{"formula": "La2WC3", "sg": "Cmce, #64", "xc": "r2SCAN", "electron effective mass along c [mₑ]": 0.22, "conduction-band effective mass along a [mₑ]": 0.66, "effective mass of electrons along the crystallographic b axis [mₑ]": 0.68}
{"formula": "HfTe6Cl6", "sg": "Pbcm, #57", "xc": "r²SCAN+rVV10", "electron effective mass along c [mₑ]": 0.65, "conduction-band effective mass along a [mₑ]": 5.0, "effective mass of electrons along the crystallographic b axis [mₑ]": 6.0}
{"formula": "CaAgAs", "sg": "P4/nmm, #129", "xc": "r2SCAN", "in-plane (ab) electron effective mass [mₑ]": 0.056, "electron effective mass along c [mₑ]": 0.16}
{"formula": "Cs5InBr6", "sg": "C2/m, #12", "xc": "r²SCAN+rVV10", "electron effective mass in a direction tilted 16 degrees from the a axis [mₑ]": 1.1, "effective mass of electrons along the crystallographic b axis [mₑ]": 1.4, "electron effective mass at 16° from the normal to the ab plane [mₑ]": 2.8}
{"formula": "Rb2BiHBr6", "sg": "Cm, #8", "xc": "r²SCAN+rVV10", "electron mass 6° off the c-axis [mₑ]": 0.38, "effective mass of electrons along the crystallographic b axis [mₑ]": 3.4, "effective mass of electrons at an angle of 6° to the normal of the (100) plane [mₑ]": 4.3}
{"formula": "CuNb3O8", "sg": "P21/c", "xc": "r2SCAN", "electron effective mass in a direction tilted 7 degrees from the a axis [mₑ]": 3.4, "electron effective mass at 7° from the normal to the ab plane [mₑ]": 4.6, "effective mass of electrons along the crystallographic b axis [mₑ]": 15}
{"formula": "C14H10ClN3S", "sg": "P-1, #2", "xc": "r²SCAN+rVV10", "electron mass 14° off the c-axis [mₑ]": 7.9, "m_e* at 9° from [1−10] [mₑ]": 15, "effective mass of electrons at an angle of 30° to the normal of the (100) plane [mₑ]": 21}
{"formula": "Na3Ag3CuF8", "sg": "C2/m, #12", "xc": "r2SCAN", "electron effective mass along c [mₑ]": 6.2, "effective mass of electrons along the crystallographic b axis [mₑ]": 8.9}